First-principles data

Within r2SCAN, Ruddlesden-Popper SrGd$_{2}$Al$_{2}$O$_{7}$ is found to have an elastic constant (C11) of 318 GPa, an elastic constant (C12) of 106 GPa, an elastic constant (C13) of 139 GPa, an elastic constant (C33) of 291 GPa, an elastic constant (C44) of 133 GPa and an elastic constant (C66) of 141 GPa. C$_{2}$H$_{8}$CaO$_{6}$P$_{2}$ (C2/c, no. 15) was studied in r2SCAN+rVV10, where its elastic constant (C44) equals 27.8 GPa, its elastic constant (C55) equals 12.5 GPa, its elastic constant (C66) equals 8.2 GPa, its elastic constant (C15) equals -3.8 GPa, its elastic constant (C25) equals -5.8 GPa and its elastic constant (C35) equals -5.9 GPa. Within r2SCAN, Ni$_{9}$SnSi$_{2}$ (nickel tin silicide) (P4/mmm, no. 123) is found to have an elastic constant (C11) of 319 GPa, an elastic constant (C12) of 169 GPa, an elastic constant (C13) of 168 GPa, an elastic constant (C33) of 317 GPa, an elastic constant (C44) of 128 GPa and an elastic constant (C66) of 129 GPa. Within r2SCAN, KYbP$_{2}$O$_{7}$ (P2$_{1}$/c, no. 14) is found to have an elastic constant (C11) of 48.7 GPa, an elastic constant (C12) of 21.6 GPa, an elastic constant (C13) of 18.1 GPa, an elastic constant (C22) of 95.1 GPa, an elastic constant (C23) of 15.0 GPa and an elastic constant (C33) of 102 GPa. Within r2SCAN, the Ti-Ag-In compound Ti$_{6}$AgIn$_{5}$ (Cmmm, no. 65) is found to have an elastic constant (C11) of 158 GPa, an elastic constant (C12) of 87.4 GPa, an elastic constant (C13) of 62.3 GPa, an elastic constant (C22) of 158 GPa, an elastic constant (C23) of 62.2 GPa and an elastic constant (C33) of 168 GPa. MgZrZnGa (Pmmm) was studied in r2SCAN, where its elastic constant (C11) equals 156 GPa, its elastic constant (C12) equals 74.9 GPa, its elastic constant (C13) equals 65.7 GPa, its elastic constant (C22) equals 169 GPa, its elastic constant (C23) equals 35.1 GPa and its elastic constant (C33) equals 153 GPa. Within r2SCAN, MgFeGe (magnesium iron germanide) (P4/nmm, no. 129) is found to have an elastic constant (C11) of 128 GPa, an elastic constant (C12) of 80.0 GPa, an elastic constant (C13) of 51.7 GPa, an elastic constant (C33) of 160 GPa, an elastic constant (C44) of 47.8 GPa and an elastic constant (C66) of 74.0 GPa. KBaTaS$_{4}$ (potassium barium tantalum sulfide) (P2$_{1}$/m, no. 11) was studied in r2SCAN+rVV10, where its elastic constant (C46) equals -1.6 GPa. the Zr-Ti compound ZrTi$_{2}$ (Cmcm, no. 63) was studied in r2SCAN, where its elastic constant (C44) equals 42.1 GPa, its elastic constant (C55) equals 42.8 GPa and its elastic constant (C66) equals 41.1 GPa. Within r2SCAN+rVV10, the Ca-Ir compound Ca$_{3}$Ir (Cmcm, no. 63) is found to have an elastic constant (C11) of 69.6 GPa, an elastic constant (C12) of 30.5 GPa, an elastic constant (C13) of 29.5 GPa, an elastic constant (C22) of 28.9 GPa, an elastic constant (C23) of 18.6 GPa and an elastic constant (C33) of 66.9 GPa. Within r2SCAN, MgAl$_{2}$TiO$_{6}$ (magnesium aluminum titanium oxide) (R3, no. 146) is found to have an elastic constant (C15) of 4.1 GPa. La3Ag2 (I4/mmm) was studied in r2SCAN, where its elastic constant (C11) equals 63.8 GPa, its elastic constant (C12) equals 29.1 GPa, its elastic constant (C13) equals 28.6 GPa, its elastic constant (C33) equals 53.8 GPa, its elastic constant (C44) equals 24.6 GPa and its elastic constant (C66) equals 20.2 GPa. Within r2SCAN, Hf3ZrN (Pm-3m) is found to have an elastic constant (C11) of 228 GPa, an elastic constant (C12) of 109 GPa and an elastic constant (C44) of 99.7 GPa. the Gd-Cu-Ga compound GdCuGa$_{3}$ (I4mm, no. 107) was studied in r2SCAN, where its elastic constant (C11) equals 143 GPa, its elastic constant (C12) equals 46.7 GPa, its elastic constant (C13) equals 83.2 GPa, its elastic constant (C33) equals 129 GPa, its elastic constant (C44) equals 55.9 GPa and its elastic constant (C66) equals 58.4 GPa. the V-Mo-Au compound V$_{2}$MoAu (P4/mmm, no. 123) was studied in r2SCAN, where its elastic constant (C11) equals 315 GPa, its elastic constant (C12) equals 127 GPa, its elastic constant (C13) equals 134 GPa, its elastic constant (C33) equals 261 GPa, its elastic constant (C44) equals 90.3 GPa and its elastic constant (C66) equals 92.5 GPa. Er(IO3)3·2H2O (P-1) was studied in r2SCAN+rVV10, where its elastic constant (C11) equals 95.6 GPa, its elastic constant (C12) equals 21.9 GPa, its elastic constant (C13) equals 30.8 GPa, its elastic constant (C22) equals 58.7 GPa, its elastic constant (C23) equals 26.3 GPa and its elastic constant (C33) equals 74.3 GPa.